Simulation summary

Compound, Symmetry, Case, Method, Remark, Result, experimental value
TaRuRhCo, "Pmmm, No. 47", -, LDA, -, ΔEf -0.36 eV atom⁻¹, -
AgAlSSe, "R3m, No. 160", -, PET-MAD-S 1.6 (machine-learned potential), -, ΔEf -0.68 eV atom⁻¹, -
Fe7Pd, "Cmmm, No. 65", +2% uniaxial strain along [100], LDA, -, density of states N(E) averaged over approximately EF ± 0.2 eV 0.952 states/eV per atom; DOS spin polarization near EF 0.40 %; largest local magnetic moment (spin contribution) 2.710 μ_B, -
Pb2In2O5, "Ima2, No. 46", -, PBEsol+D3(BJ), -, harmonic average of the effective mass of holes over crystal directions 0.996 m0, -
hexagonal diamond Sn, "P63/mmc, No. 194", "-3% biaxial strain in the (11-20) plane, other dimensions held", PBE, -, density of states N(E) averaged over approximately EF ± 0.2 eV 0.048 states/eV per atom; ΔE vs. the undeformed cell 20.01 meV per atom; average in-plane stress (tensile positive) -3.049 GPa, -
La2Ru6InSi3, Pmm2, +3% uniaxial strain along [001], PBEsol, -, V/N 17.5 Å3/atom, -
MgPbSSe, P3m1, -, PBEsol, -, density 4.727 g cm⁻³; ⟨dNN⟩ 2.574 Å; cell parameter a 4.275 Å; unit-cell edge length c 7.605 Å; mean distance d_avg of the 4 nearest atoms from the Pb site 2.851 Å, -
Ca2MgPdCd, "Imm2, No. 44", -, PBEsol, -, density of states N(E) averaged over approximately EF ± 0.2 eV 0.596 states/eV per atom, -
PbGe2S3, P-3m1, -, PBE, without LO-TO splitting, top zone-centre optical mode 243 cm^-1, -
WCo3, Pm-3m, -, PET-OMat-S (machine-learned potential), -, Hill shear modulus 128.4 GPa; E_Hill 329.8 GPa; C11 374.6 GPa; C12 195.4 GPa; C44 163.4 GPa; Hill-averaged Poisson ratio 0.285, -
GeSiO4, "Pnc2, No. 30", -, HSE06@PBE, -, computed minimum direct band gap 5.316 eV, -
chalcopyrite CuAlS2, -, +2% uniaxial strain along [100], SevenNet-l3i5 (machine-learned potential), -, ΔE vs. the undeformed cell 1.265 meV per atom; uniaxial stress (tension positive) 1.102 GPa, -
ZnGeN2, "R3m, No. 160", -, PBEsol, -, ΔEf -0.14 eV atom⁻¹, -
SnSi3C4, "Pmm2, No. 25", -, PET-OMat-S (machine-learned potential), doubtful: it includes the strain energy of another functional's geometry, ΔEf 0.74 eV atom⁻¹, -
CaSe2, "I4/mmm, No. 139", +1% uniaxial strain along [001], PBE+D3(BJ), without LO-TO splitting, top zone-centre optical mode 249 cm^-1, -
BaTiS3, "P3m1, No. 156", on the lattice of BaHfS3, PBEsol, -, ⟨dNN⟩ 2.603 Å; mean distance d_avg of the 7 nearest atoms from the Ti site 2.644 Å, -
LaZn2, "P6/mmm, No. 191", +2.25% shear strain between [1-100] and [0001], PBE+D3(BJ), -, computed band-gap energy 0.00 eV, -
Pb3Se2Te, P-3m1, "+1.5% biaxial strain in the (0001) plane, other dimensions held", GFN1-xTB (tight binding), without LO-TO splitting, top zone-centre optical mode 181 cm^-1, -
WMo2VTe8, "Pm, No. 6", +0.5% biaxial strain in the (001) plane, PBE+D3(BJ), -, cell parameter a 6.352 Å; b-axis lattice constant 3.487 Å; unit-cell edge length c 13.04 Å; density 8.343 g cm⁻³; ⟨dNN⟩ 2.716 Å; shortest Te–X distance (X in the first shell) 2.657 Å, -
cristobalite-type BPO4, -, -1% biaxial strain in the (001) plane, PBE, -, perpendicular strain ε⊥ along the (001) normal 0.551 %, -
wurtzite AlN, P63mc, -, HSE06, -, computed minimum direct band gap 5.562 eV, "band gap = 5.9 eV (hexagonal, 293 K)"
SnZnO2, "P4mm, No. 99", -, PBE+D3(BJ), doubtful, me* 0.32 m0, -
CoB, "Pnma, No. 62", -, PBEsol, -, N(EF) 0.099 states/eV per atom, -
TaTiO4, "Cmmm, No. 65", -, SevenNet-l3i5 (machine-learned potential), -, V/N 11.5 Å3/atom, -